the asymmetric 83° grain boundary (-7 -3 2)/(1 -3 2) in θ-CuAl2 by DFT-r2SCAN => interface excess volume per area 0.11 Å